First-principles data

DFT-r2SCAN run on HfZrAu4 (P4/mmm) finished: ħω_p = 2.77 eV, root-mean-square Fermi velocity = 3.64 ×10⁵ m/s, resistivity–mean free path product (ρλ) = 27.3 ×10⁻¹⁶ Ω m², lowest plasma frequency ωp = 2.34 eV, ħω_p (max) = 2.96 eV, resistivity scaling figure of merit ρλ for the best axis = 23.5 ×10⁻¹⁶ Ω m²